First-principles data

## VNbP (P6̄2m)
PBEsol+DMFT results
largest paramagnetic-state d-shell local moment at long times: 0.189 μB
highest instantaneous on-site magnetic moment of the d electrons: 1.843 μB
quasiparticle mass enhancement 1/Z: 1.212

## SnVZr (I4/mmm)
PBEsol+DMFT results
largest paramagnetic-state d-shell local moment at long times: 0.440 μB
highest instantaneous on-site magnetic moment of the d electrons: 1.993 μB
quasiparticle mass enhancement 1/Z: 1.346

## VCa₂O₄ (I4/mmm)
PBEsol+DMFT results
largest paramagnetic-state d-shell local moment at long times: 0.634 μB
highest instantaneous on-site magnetic moment of the d electrons: 1.572 μB
quasiparticle mass enhancement 1/Z: 2.000

## Al₃NiCo₂ (P4/mmm)
PBEsol+DMFT results
largest paramagnetic-state d-shell local moment at long times: 0.216 μB
highest instantaneous on-site magnetic moment of the d electrons: 1.323 μB
quasiparticle mass enhancement 1/Z: 1.402

## Ti2SiN (P63/mmc)
PBEsol+DMFT results
largest paramagnetic-state d-shell local moment at long times: 0.078 μB
highest instantaneous on-site magnetic moment of the d electrons: 1.560 μB
quasiparticle mass enhancement 1/Z: 1.147

## cubic SnRuMn₂ (F4̄3m), ε_biax = -1% in the (111) plane
PBEsol+DMFT results
largest paramagnetic-state d-shell local moment at long times: 3.624 μB
highest instantaneous on-site magnetic moment of the d electrons: 3.773 μB

## VTiZrS₆ (P3m1)
PBEsol+DMFT results
largest paramagnetic-state d-shell local moment at long times: 0.849 μB
highest instantaneous on-site magnetic moment of the d electrons: 1.901 μB
quasiparticle mass enhancement 1/Z: 1.717

## Pt₂Ta₅Ti (P4̄m2)
PBEsol+DMFT results
largest paramagnetic-state d-shell local moment at long times: 0.076 μB
highest instantaneous on-site magnetic moment of the d electrons: 1.586 μB
quasiparticle mass enhancement 1/Z: 1.014